| crystal | space group | method | remark | bulk elastic modulus [GPa] | measured |
|---|---|---|---|---|---|
| rubidium sodium indium chloride (Rb$_{2}$NaInCl$_{4}$) | P2/m, #10 | DFT (PBEsol) | - | 20 | - |
| Mg$_{2}$MoPt$_{3}$ intermetallic | P4/mmm, #123 | DFT (PBEsol) | - | 174 | - |
| strontium lead vanadium oxide (SrPbV$_{2}$O$_{8}$) | P$\bar{3}$, #147 | DFT (PBEsol) | doubtful: two programs disagree under PBEsol | 14 | - |
| CsMg$_{2}$Cd$_{2}$Bi$_{3}$ intermetallic | P4mm, #99 | PET-OMat-S (machine-learned potential) | - | 17 | - |
| Mg4HgS5 | R3m | PET-MAD-S 1.6 (machine-learned potential) | - | 57 | - |
| Nb$_{4}$ZnC$_{2}$S | P$\bar{6}$m2, #187 | DFT (PBEsol) | - | 186 | - |
| Ti$_{4}$Ga$_{3}$ intermetallic | P6/mmm, #191 | DFT (PBEsol) | - | 131 | - |
| PbB2ZrO6 | R-3 | DFT (PBEsol) | - | 112 | - |
| cadmium mercury zinc telluride (CdHgZn$_{3}$Te$_{5}$) | R3m, #160 | DFT (PBEsol) | - | 46 | - |
| NiSn$_{2}$ intermetallic | Fm$\bar{3}$m, #225 | HSE06 hybrid DFT | - | 95 | - |
| CuMn2InTe4 | I-42m | B3LYP | - | 37 | - |
| Ga$_{4}$PAs$_{2}$Sb | P$\bar{4}$2m, #111 | DFT (PBEsol) | - | 67 | - |
| Te | C2, #5 | PET-OMAD-S (machine-learned potential) | - | 33 | Te (P3121): bulk modulus = 23 GPa (298 K) |
| In$_{2}$SiGeS$_{6}$ | Cm, #8 | r²SCAN+D3(BJ) | - | 33 | - |
| Y$_{2}$ScAg intermetallic | P4mm, #99 | PET-OMat-S (machine-learned potential) | - | 47 | - |
| MgAgBi | P63mc | r2SCAN meta-GGA | - | 53 | - |
| LiHfPdIn intermetallic | F$\bar{4}$3m, #216 | SevenNet-l3i5 (machine-learned potential) | - | 101 | - |
| Sr$_{4}$HfGe$_{3}$O$_{12}$ | P$\bar{1}$, #2 | r2SCAN meta-GGA | - | 183 | - |
| In$_{3}$P$_{2}$As | Pmn2$_{1}$, #31 | DFT (PBEsol) | - | 63 | - |
| B2 ZnY | - | DFT (PBEsol) | - | 66 | bulk modulus = 62 GPa |
| InB$_{4}$N$_{5}$ | Imm2, #44 | DFT (PBEsol) | - | 304 | - |
| sodium gold iodide (Na$_{3}$Au$_{2}$I) | P4/mmm, #123 | DFT (PBEsol) | - | 24 | - |
| Ga$_{5}$NP$_{4}$ | Imm2, #44 | PET-MAD-S 1.6 (machine-learned potential) | - | 92 | - |
| Rh$_{2}$CuZn$_{3}$ intermetallic | Cmmm, #65 | DFT (PBEsol) | - | 177 | - |